1. Ca3Fe2(SeO3)6 [R-3c]: HSE06 hybrid DFT high-frequency dielectric constant 3.41, optical index n 1.85, refractive index anisotropy (Δn) 0.091, sub-gap reflectivity R 0.088, electronic polarisability 43.9 Å³ per formula unit
2. Y2FeC4 [Ibam]: r2SCAN meta-GGA E_form -0.35 eV/atom
3. MgNi2O4 [I41/amd]: r2SCAN+U vibrational Helmholtz free energy at 50 K 75 meV per atom, vibrational Helmholtz free energy at 100 K 74 meV per atom, vibrational Helmholtz free energy at 200 K 68 meV per atom, vibrational Helmholtz free energy at 298 K 56 meV per atom, vibrational Helmholtz free energy at 600 K -15 meV per atom, vibrational Helmholtz free energy at 1000 K -165 meV per atom
4. SrGeRuO5 [C2/c]: r2SCAN and HSE06 static dielectric constant ε_0 14.6
5. sodium tetrafluoroaurate [I4/mcm]: r2SCAN meta-GGA convex hull distance ΔE_hull 0.0 meV per atom, energy of cohesion 3.25 eV/atom, mass density 5.97 g cm⁻³, formation energy with SOC -1.934 eV/atom [experiment: density 5.88 g/cm³ (KBrF4 type, powder, X-ray density)]
6. SrCu2GeSe4 [Ama2]: r2SCAN meta-GGA maximum Pockels coefficient r_max 2.88 pm/V, largest EO figure of merit n³r 76.8 pm/V, highest n³r normalized by the relative permittivity in the field direction 6.13 pm/V
7. AgCd2AlO4 [I-42m], evaluated at temperature T = 300 K: r2SCAN meta-GGA phonon frequency at which cumulative κ_lat reaches 50% of the total 65 1/cm, phonon frequency at which cumulative κ_lat reaches 90% of the total 269 1/cm
8. RbGeIO6 [P312], conduction electrons: HSE06 with spin–orbit coupling absolute Seebeck coefficient S(T = 600 K) at doping level N = 1e+18 cm⁻³ -528 uV/K, absolute Seebeck coefficient S(T = 600 K) at doping level N = 1e+19 cm⁻³ -332 uV/K, absolute Seebeck coefficient S(T = 600 K) at doping level N = 1e+20 cm⁻³ -153 uV/K, absolute Seebeck coefficient S(T = 600 K) at doping level N = 1e+21 cm⁻³ -44 uV/K
9. NaAg3HfSe4 [P-43m], evaluated at temperature T = 300 K: r2SCAN+rVV10 phonon frequency at which cumulative κ_lat reaches 50% of the total 18 1/cm, phonon frequency at which cumulative κ_lat reaches 90% of the total 75 1/cm
10. Cu2MgO4 [I4_1/a], hole carriers: r2SCAN with spin–orbit coupling (remark: The undoped crystal's own electrons and holes change the coefficient by 10 μV/K or more up to 10¹⁸ per cm³ at 600 K and up to 10¹⁹ at 900 K, and the second set's often at heavier doping and lower temperature too. Those values, of which some even have their sign reversed, hang on the gap, and on giving electrons and holes the same relaxation time. r2SCAN usually makes a gap too narrow; The holes are so heavy that they may hop rather than move in bands, which the calculation assumes) absolute Seebeck coefficient S(T = 300 K) at doping level N = 1e+18 cm⁻³ 784 uV/K, absolute Seebeck coefficient S(T = 300 K) at doping level N = 1e+19 cm⁻³ 586 uV/K, absolute Seebeck coefficient S(T = 300 K) at doping level N = 1e+20 cm⁻³ 388 uV/K, absolute Seebeck coefficient S(T = 300 K) at doping level N = 1e+21 cm⁻³ 196 uV/K
11. Bi2SnTe4 [R-3m]: r2SCAN+rVV10 E_form -0.28 eV/atom [experiment: formation enthalpy -170.5 kJ/mol (298 K, EMF)]
12. Ca5N2S2 [C2/m], at 300 K: r2SCAN meta-GGA phonon thermal conductivity in the a direction inside one 100 nm grain 2.8 W/m-K, single-grain lattice thermal conductivity κ_l (b axis, 100 nm grain) 3.2 W/m-K, c-axis κ_ph within one 100 nm crystallite 2.6 W/m-K